Formula  Symmetry  Functional  Wavenumber of the lowest-lying optical phonon at the Brillouin zone centre (negative if imaginary) [cm-1]
boron monoselenide  #164  rVV10  126.0